| formula | system | method | remark | transition level above valence band of amorphous In2O3 (+2/+1) [eV] | transition level above valence band of amorphous In2O3 (+1/0) [eV] |
|---|---|---|---|---|---|
| La-decorated O vacancy (2 adjacent Hf replaced with 2 La) in the vicinity of the a-HfO2-on-a-In2O3 interface | a-HfO2 side of interface 1, d = 5.4 Å | TASK | one site in one model; a metastable level in HSE06; the same calculation in HSE06 missed its lab check | 0.81 | 0.15 |